{"compound": "monoclinic hafnium oxide", "space_group": "P2_1/c", "system": "Te substitutional on O (Te_O), charge -1, spin 1/2, on the O site with 3 Hf at a mean 2.08 Å, about C1 symmetry, nucleus: Hf with 6 O at 2.10 to 2.24 Å and 1 Te at 2.58 Å, with the most spin", "method": "DD-PBE0 on HSE06 geometries", "remark": "hardly checked against measurements for such a metal; the orbital term is left out, and may be large; the isotropic part lacks core polarization", "A_iso(¹⁷⁷Hf) [MHz]": -23.3, "¹⁷⁷Hf anisotropic hyperfine parameter b (A∥ = a + 2b) [MHz]": -7.60}
{"compound": "ordered Hf0.5Zr0.5O2", "space_group": "Pc", "system": "Cr substitutional on Hf (Cr_Hf), polar orthorhombic phase, Hf and Zr in alternate (001) planes, charge -2, spin 2, about C1 symmetry, nucleus: Hf with 7 O at 2.04 to 2.29 Å, 3.69 Å from the atom with the most spin", "method": "PBEsol on HSE06 geometries", "remark": "hardly checked against measurements for such a metal; the isotropic part lacks core polarization", "A_iso(¹⁷⁷Hf) [MHz]": 0.99, "¹⁷⁷Hf anisotropic hyperfine parameter b (A∥ = a + 2b) [MHz]": 0.08}